With GGA-PBEsol, we obtain for rhombohedral HgZnS<sub>2</sub> (R3m, no. 160) an electron band mass of 0.06 m0.

With r2SCAN+D3(BJ), we obtain for tetragonal CS<sub>2</sub> (P4<sub>2</sub>/mnm, no. 136) (at a pressure of 0.5 GPa) (remark: doubtful) an electron band mass of 1.08 m0.

Calculations on tetragonal Hf<sub>2</sub>FePtSb<sub>2</sub> (I-42d, no. 122) with r²SCAN (remark: doubtful) yield an electron band mass of 2.52 m0.

With GGA-PBEsol, we obtain for Cu6SnMoS8 (F-43m) an electron band mass of 0.15 m0.